Calculated properties

* TaCo6Al5 (Cmmm, #65): r²SCAN 11 component of the elastic stiffness tensor in Voigt notation 354 GPa, 12 component of the elastic stiffness tensor in Voigt notation 67.2 GPa, 13 component of the elastic stiffness tensor in Voigt notation 120 GPa, 22 component of the elastic stiffness tensor in Voigt notation 355 GPa, 23 component of the elastic stiffness tensor in Voigt notation 114 GPa, 33 component of the elastic stiffness tensor in Voigt notation 345 GPa
* C18H16BrN (P-1, #2): r2SCAN+rVV10 mean atomic volume 9.3 Å³ per atom
* Bi24V2O41 (P222): r2SCAN shifted to the HSE06 gap with spin–orbit coupling long-wavelength refractive index 2.39, high-frequency dielectric constant 5.70, n(589 nm) 2.52, birefringence in the long-wavelength limit 0.054, birefringence Δn at 589 nm 0.085, direct-transition absorption onset at α = 1 × 10⁴ cm⁻¹ 2.78 eV
* Mg30ZnAlO32 (P4/mmm, #123): r²SCAN zz component of the Zn electric-field-gradient tensor in its principal axis system 5.37 ×10²¹ V/m², Zn quadrupolar asymmetry parameter ηQ 0.00, magnitude of CQ(Zn) 15.8 MHz, position of the highest-frequency peak in the zinc NQR spectrum 4.75 MHz, zz component of the Al electric-field-gradient tensor in its principal axis system -2.64 ×10²¹ V/m², Al quadrupolar asymmetry parameter ηQ 0.00
* RbEuCr2O8 (C2/m): r²SCAN n-type DOS effective mass 9.8 m₀, NC (300 K) 7.7e+20 cm^-3, energy offset of the next same-spin conduction band 1.96 eV, energy distance to the bottom of the conduction band of opposite spin 2.04 eV, hole effective mass 11 m₀, mh* (DOS) 6.8 m₀
* Ag3Te2Cl2 (C2/m, #12): r2SCAN+rVV10 Ag 4d contribution to N(EF) in states per eV per Ag atom 0.15, Te 5s contribution to N(EF) in states per eV per Te atom 0.005, Te 5p contribution to N(EF) in states per eV per Te atom 0.61, Cl 3p contribution to N(EF) in states per eV per Cl atom 0.16
* ZnIn2S4 (R3m): r2SCAN+rVV10 electron occupation of the 3d subshell per zinc atom 10, normalized first moment of the occupied Zn 3d projected density of states about the VBM -5.88 eV, electron occupation of the 5s subshell per indium atom 0.9, normalized first moment of the occupied In 5s projected density of states about the VBM -7.31 eV, electron occupation of the 5p subshell per indium atom 1.5, electron occupation of the 3p subshell per sulfur atom 4.8
* potassium hexachloroniobate(IV) (P4/mnc, #128): r2SCAN+rVV10 average Bader volume of K 21.4 Å³, average Bader volume of Nb 11.9 Å³, average Bader volume of Cl 30.4 Å³
* TaNi2Ir (Cmcm, #63): r²SCAN magnitude of CQ(Ni) 6.48 MHz, position of the highest-frequency peak in the nickel NQR spectrum 3.54 MHz
* C10H10Cl2 (P21): r2SCAN+rVV10 Bader partial charge averaged over C sites 0.01 e, Bader partial charge averaged over H sites 0.05 e, Bader partial charge averaged over Cl sites -0.32 e
* La6Au3N (P2_1/c, #14): r²SCAN Bader partial charge averaged over La sites 1.20 e, Bader partial charge averaged over Au sites -1.79 e, Bader partial charge averaged over N sites -1.86 e
* U2Co3Ge (P63/mmc): r²SCAN electron occupation of the 4s subshell per germanium atom 1.2, occupied Ge 4s band center relative to the Fermi level -9.60 eV, electron occupation of the 4p subshell per germanium atom 2.7, occupied Ge 4p band center relative to the Fermi level -3.80 eV
* Ba2Ag3In4Sn (P-4m2, #115): r²SCAN mass density 7.08 g/cm^3
* C14H14Mn2N2O16P2 (P-1, #2): r2SCAN+rVV10 Neel temperature 3.5 K, mean-field transition temperature TMF 8.7 K, Curie–Weiss θ -8.6 K, bandwidth of spin-wave excitations 0.91 meV, maximum magnon propagation speed 0.70 km s⁻¹
* LaRh2Bi3 (Pmc2_1, #26): r²SCAN formation energy from the elements -0.46 eV per atom
* MnGeF4 (Pmn2_1, #31): r2SCAN+U magnetic moment per atom 0.00 μB per atom
* VFeAs2 (Pmn21): r²SCAN bulk modulus B 124 GPa
* BaPd2Si2 (Cmcm, #63): r²SCAN (remark: metallic, and in good metals electrons carry most of the heat) electronic thermal conductivity from the Wiedemann–Franz law at 300 K 24 W/mK, K/G 2.12, compressional wave velocity 4.15 km s⁻¹, transverse elastic wave velocity vt 2.23 km s⁻¹, Debye velocity 2.49 km s⁻¹, ΘD 263 K, minimum lattice thermal conductivity κ_min 0.60 W/mK
* Ba2CoRuO6 (C2/m, #12): r2SCAN+U shear modulus μ 55.8 GPa, Young's modulus 145 GPa, Poisson's ratio 0.30, mass density 6.60 g/cm^3, bulk modulus 122 GPa, elastic anisotropy index Aᵁ 0.66
* Sc5Al2Te2 (Cmce, #64): r²SCAN Bader partial charge averaged over Sc sites 1.38 e, Bader partial charge averaged over Al sites -1.91 e, Bader partial charge averaged over Te sites -1.55 e
* YCu2Sb2O4S2 (I4/mmm, #139): r2SCAN+rVV10 DOS at EF with SOC 0.24 per eV per atom
* K2NaCo(CN)6 (P2_1/c, #14): r2SCAN shifted to the HSE06 gap direct-transition absorption onset at α = 1 × 10⁴ cm⁻¹ 6.94 eV, calculated E_onset − Eg 0.08 eV, direct-transition absorption onset at α = 10 × 10⁴ cm⁻¹ 7.73 eV, α at 589 nm (direct transitions only) 0.00 per μm, ideal solar cell efficiency η (thickness L = 0.5 μm, direct absorption) 0.0 %
* Cs2PaW3O12 (R-3m, #166): r²SCAN R at λ = 450 nm 17 %, R at λ = 550 nm 14 %, R at λ = 633 nm 12 %, R at λ = 650 nm 12 %
* Ge(SO4)2·2H2O (P21/c): r2SCAN+rVV10 shifted to the HSE06 gap refractive index (589 nm, 24° from c) 1.63, n (E ∥ b, λ = 589 nm) 1.66, refractive index at 589 nm in a direction 42° from the a axis 1.67